Q: What does HSE06 hybrid DFT give for tetragonal CsBaTa₂O₆F [P4/mmm, tetragonal]?
A: The formation enthalpy is -3.1 eV/atom.

Q: What does r2SCAN meta-GGA give for monoclinic Sr₂Pa₃Hf₅N₁₀ [C2/m, monoclinic]?
A: The bulk modulus is 211 GPa.

Q: What does r2SCAN+rVV10 give for monoclinic Gd₂MoO₆ (remark: the magnetic order is undecided)?
A: The magnetic moment per atom is 0.0 μ_B/atom.

Task: estimate the r2SCAN meta-GGA result for Ni6IrCu [Fm-3m].
Answer: G-modulus 101 GPa and Young's modulus 264 GPa

Task: estimate the r2SCAN meta-GGA result for a (101) slab of tetragonal Be₃P₂ [P-4m2, tetragonal].
Answer: E_surf 0.8 J/m2

Q: What does r2SCAN meta-GGA give for tetragonal Ti₄WC₅ [I4/m, tetragonal]?
A: The formation enthalpy is -0.8 eV/atom.

Q: What does r2SCAN meta-GGA give for tetragonal Ni₃Cu₂ [I4/mmm, tetragonal] (remark: the magnetic order is undecided)?
A: The max. atomic moment is 0.82 Bohr magnetons, the Js is 0.45 T, the magnitude of the spin polarization at the Fermi level is 62 % and the energy by which FM order is favored over the best competing order is 0.0 meV per magnetic atom.

Task: estimate the r2SCAN+D4 result for a (111) slab of monoclinic TaWSe₄ [P2/m, monoclinic] (remark: perhaps lowered by a distortion).
Answer: E_surf 0.2 J/m2

Q: What does r2SCAN+rVV10 give for the (010) surface of GaRuO4 [P21/c]?
A: The E_surf is 1.6 J/m2.

Task: estimate the r2SCAN+rVV10 result for the (001) surface of Ag2CdSnSe2S2 [C2] (remark: on (001), S next to Ag and Cd, H to Se).
Answer: ΔE‡(H₂S* dissociation, this run's XC functional) 0.07 eV, transition state energy ETS of H₂S cleavage (this trial's XC functional) -0.78 eV and E_ads(dissociated H₂S, adjacent fragments, this run's functional) -1.03 eV

Task: estimate the r2SCAN meta-GGA result for monoclinic Hf₃Pb₂CN [P2₁/m, monoclinic].
Answer: bulk modulus 66 GPa

Task: estimate the r2SCAN meta-GGA result for Rb4Nb4Mo3O14 [P-6].
Answer: magnetic moment per atom 0.0 μ_B/atom

Task: estimate the r2SCAN+rVV10 result for Ca3MgSnTe5 [R3m].
Answer: volume per atom 31 A^3/atom

Task: estimate the r2SCAN meta-GGA result for a (31-1) slab of monoclinic MgVO₂ [P2/c, monoclinic].
Answer: E_surf 1.3 J/m2

Q: What does r2SCAN meta-GGA give for Be5TiN4 [Pnnm]?
A: The G-modulus is 188 GPa and the Young's modulus is 443 GPa.

Q: What does RPBE give for a (001) slab of orthorhombic LiNi₄Zn₄GaGe₂ [Imma, orthorhombic] (remark: on the Zn side of (001), C next to Li and Ni, O to Li and Zn)?
A: The RPBE activation energy for CO₂ dissociation from the gas phase is 0.67 eV and the RPBE energy of the CO₂ dissociation transition state relative to the gas-phase molecule and clean surface is 0.67 eV.

Task: estimate the r2SCAN meta-GGA result for orthorhombic CuGe₂N₃ [Cmc2₁, orthorhombic].
Answer: bulk modulus 172 GPa

Q: What does the study of a defect (r2SCAN+rVV10, against HSE06's band edges) give for a Be-for-Al substitution (Be_{Al}) in defect chalcopyrite CdAl₂S₄?
A: The ΔEf of the defect at midgap under optimal growth conditions for its formation is 0.61 eV.

Task: estimate the r2SCAN meta-GGA result for a (11-24) slab of trigonal BiZnAsO₆ [P-31c, trigonal].
Answer: E_surf 0.6 J/m2

Task: estimate the DD-RSH-CAM with spin-orbit coupling result for tetragonal ordered Mg₀.₂Cd₀.₈Te [I-4m2, tetragonal].
Answer: offset of the lowest direct gap above the band gap calculated with DD-RSH-CAM 0.00 eV

Q: What does G0W0@r2SCAN give for tetragonal LiAlO₂ [I4₁/amd, tetragonal]?
A: The calculated G0W0+SOC direct band gap is 9.95 eV and the calculated minimum direct gap minus fundamental gap from G0W0 with spin-orbit coupling is 0.23 eV.

Q: What does r2SCAN+U give for Ni31MnO32 [Immm]?
A: The magnetic moment per atom is 0.0 μ_B/atom.

Task: estimate the HSE06+D3 result for monoclinic Rb₅AsSe₄ [P2₁, monoclinic].
Answer: formation enthalpy -1.1 eV/atom

Q: What does r2SCAN+rVV10 give for the (010) surface of TlGa2(BO3)3 [Cc] (remark: a learned potential puts a cut that couldn't be used 0.24 J/m² lower)?
A: The ionisation potential from a semi-local functional is 7.89 eV and the semi-local DFT electron affinity (EA) is 4.88 eV.